Simulation summary

1. Ta3W2Mo in Cmm2: r2SCAN meta-GGA electronic DOS in a window of about ±0.2 eV centered on the Fermi energy 0.705 states/eV per atom, directionally averaged bare plasma frequency 6.980 eV, bulk resistivity × MFP, directional mean 7.324 10⁻¹⁶ Ω m²
2. NiAuAgIn in I-4m2: AM05 electronic DOS in a window of about ±0.2 eV centered on the Fermi energy 0.478 states/eV per atom, avg. Fermi velocity v_F 6.874 10⁵ m/s
3. Z-phase TaCrN in P4/nmm: rMGGAC electronic DOS in a window of about ±0.2 eV centered on the Fermi energy 0.350 states/eV per atom
4. SrCaZnGa in F-43m: OFR2 electronic DOS in a window of about ±0.2 eV centered on the Fermi energy 0.615 states/eV per atom